Zr2Ti4MoN7 (C2/m), (001) surface, 13.5 Å film / PBEsol / average nearest-neighbor distance ⟨d_NN⟩: 2.049 Å / slab thickness between the outermost nuclei: 12.37 Å / minimum distance between any two atoms: 1.921 Å
AuGa2InLa, (100)-oriented film, ~9 Å slab cut parallel to {100} of the tetragonal parent structure, with Tl occupying the outermost Ga sites / PBEsol / average nearest-neighbor distance ⟨d_NN⟩: 2.797 Å / vertical distance between the top and bottom atoms: 8.231 Å / separation between a replacement atom and the closest atom in the rest of the thin film: 2.767 Å